Simulation summary

formula	symmetry	functional	RPA formation energy [eV/atom]
HfVSi	P4/nmm	the RPA on formation and cohesion (on r2SCAN's orbitals)	-0.70
HfV2H4	I41/a	the RPA on formation and cohesion (on r2SCAN's orbitals)	-0.27